Y2CuSn in P4/mmm / HSE06 / density of states within about 0.2 eV of the Fermi level 0.706 states/eV per atom / mean Fermi velocity 3.457 10⁵ m/s / shear modulus (Hill average) 34.27 GPa / Young's modulus (Hill average) 87.69 GPa / elastic constant C11 109.5 GPa / elastic constant C12 33.21 GPa
NbSi4GeC4 in Cm / PBEsol / density of states within about 0.2 eV of the Fermi level 0.282 states/eV per atom / shear modulus (Hill average) 84.68 GPa / Young's modulus (Hill average) 218.6 GPa / Poisson's ratio (Hill average) 0.291 / longitudinal speed of sound in a polycrystal 8.156 km/s / transverse speed of sound in a polycrystal 4.431 km/s